Q: What does HSE06 give for substitutional Sn on the In site in Bi1 In1 S3 (space group Pnma, orthorhombic) (remark: further charges may be stable)?
A: The (1+/1-) transition level above the valence band is 2.04 eV and the (1+/1-) transition level below the conduction band is 0.14 eV.

Task: estimate the HSE06 result for the (100) face of kyawthuite (BiSbO4) (top layer half a plane of Bi, then O, from the bulk band edges).
Answer: VBM depth below vacuum 6.3 eV

Q: What does DD-RSH-CAM give for substitutional F on the Cl site in Ag1 Au1 Cl4 (space group C2/c, monoclinic) (at (0.12, 0.02, 0.41), Wyckoff 8f)?
A: The (1+/0) donor level above the valence band is 0.36 eV and the (1+/0) donor level below the conduction band is 2.53 eV.

Task: estimate the r2SCAN result for the (100) surface of Sc4SiTe3 (space group P2/c) (ending in half a plane of Te over 2 Sc).
Answer: mean in-plane tensile surface stress 0.4 N/m

Q: What does r2SCAN give for the (001) face of Ba1 Ca4 Cu2 N4 (space group P4/ncc, tetragonal) (top layer 4 Ca, then 4 N)?
A: The γ_surf is 0.8 J/m2.

Q: What does r2SCAN give for the (001) surface of Pt6B (space group C2/c) (ending in 3 Pt over B)?
A: The work function Φ is 5.7 eV.

Q: What does r²SCAN with HSE06 band edges give for a Ca self-interstitial in Al2 Ca1 O4 (space group P21/m, monoclinic) (remark: further charges may be stable)?
A: The no. of unpaired electrons for defect charge +2 is 0.00 and the no. of unpaired electrons for defect charge +1 is 1.

Task: estimate the r²SCAN+rVV10 with HSE06 band edges result for interstitial H in MgAl2Se4 (space group R-3m).
Answer: (1+/1-) transition level above the valence band 0.92 eV and (1+/1-) transition level below the conduction band 1.16 eV